Computed values

Compound & Case & Method & Bader charge of the reacting W atom at the transition state [e] & Bader charge of the reacting C atom at the transition state [e] & Bader charge of the reacting H atom at the transition state [e] \\
\hline
clean W(110) & reaction Hf(NMe2)4 → C8H23HfN4* + H* (by C-H scission; Hf(NMe2)4 = tetrakis(dimethylamido)hafnium) at a full inhibitor layer of 1-hexyne (bound by BuCCH → C6H9* + ½ H2; 5.4 per nm²), less one molecule per cell,, 1.48 nm² of surface per supercell & r²SCAN+rVV10 & 0.53 & 0.52 & -0.27 \\